Calculated properties

When La3ScH4I8 [Imm2, no. 44] is calculated with B3LYP (remark: doubtful: it includes the strain energy of another functional's geometry), the ΔE_mix vs. P63/mmc LaHI2 and P63/mmc ScHI2 is 24.11 meV atom⁻¹.